Simulation summary

crystal, symmetry, case, functional, result
cubic perovskite strontium titanium trioxide, -, "-4.5% uniaxial deformation along [111], cell otherwise fixed", DFT-LDA, "strain energy 29.12 meV per atom; σ (uniaxial, tension positive) -18.25 GPa"
GaAlSe3, #148, -, DFT (PBEsol), enthalpy of formation -0.61 eV/atom